Q: What does r²SCAN give for a Ga atom (bonded to 4 O; 3.40 Å from the defect) at interstitial H (charge +1; as a hydroxyl; nearest metals Ga at 2.5 Å, Ga at 2.5 Å, Ga at 2.8 Å, Ga at 2.9 Å and Ga at 3.2 Å) in Ga2O3 (amorphous) (remark: not checked against measurements; a learned potential made the glass; includes a lasting rearrangement of the glass; without the cell's charged background, about 0.2 eV higher per unit of positive charge; with the core hole its sign may differ)?
A: The initial-state Ga 1s core-level shift (CLS) from the mean Ga binding energy in the defect-free film is 0.22 eV and the Ga 1s BE shift (initial state only, same atom, defective minus pristine) is 0.05 eV.

Task: estimate the r²SCAN result for a Ga atom (bonded to 5 O; to 6 O without the defect; 2.15 Å from the defect) at an O vacancy (charge +2; the missing O was bonded to 3 Ga; nearest metals Ga at 2.2 Å, Ga at 2.4 Å, Ga at 2.5 Å, Ga at 2.5 Å and Ga at 2.8 Å) in a-GaZnO (Ga:Zn = 5:1) (remark: not checked against measurements; a learned potential made the glass; includes a lasting rearrangement of the glass; without the cell's charged background, about 0.2 eV higher per unit of positive charge; with the core hole its sign may differ).
Answer: initial-state Ga 1s core-level shift (CLS) from the mean Ga binding energy in the defect-free film -0.15 eV and Ga 1s BE shift (initial state only, same atom, defective minus pristine) 0.19 eV